Compound & Space group & Case & Theory & Remark & Result \\
\hline
tetragonal Ba4Se3Te & I4/mmm, #139 & - & DFT-PBEsol & - & hole conductivity effective mass (directional harmonic mean) 0.404 mₑ; VRH shear modulus G 21.53 GPa; Young's modulus (Voigt–Reuss–Hill average) 54.23 GPa; C11 88.81 GPa; C12 11.43 GPa; C13 11.81 GPa \\
rhombohedral HgSnSe2 & R3m, #160 & 2D sheet, 1L & rev-vdW-DF2 & - & hole conductivity effective mass (directional harmonic mean) 0.141 mₑ \\
monoclinic NbTaNa2Se3Te & Cm, #8 & - & DFT-r2SCAN & doubtful & hole conductivity effective mass (directional harmonic mean) 0.735 mₑ \\
orthorhombic ZrCaO3 & Cmcm, #63 & - & DFT-r2SCAN & - & hole conductivity effective mass (directional harmonic mean) 0.991 mₑ \\
YInSe2 & R3m & - & DFT-r2SCAN & - & hole conductivity effective mass (directional harmonic mean) 0.255 mₑ \\
rhombohedral In2TeS & R3m, #160 & - & r2SCAN+SOC & doubtful & hole conductivity effective mass (directional harmonic mean) 0.526 mₑ \\
InGa4P3As2 & Imm2 & - & DFT-r2SCAN & - & hole conductivity effective mass (directional harmonic mean) 0.185 mₑ \\
monoclinic Mo2W3S7Se3 & Cm, #8 & 2D sheet, 1L & r2SCAN+D3(BJ) & doubtful & hole conductivity effective mass (directional harmonic mean) 0.482 mₑ \\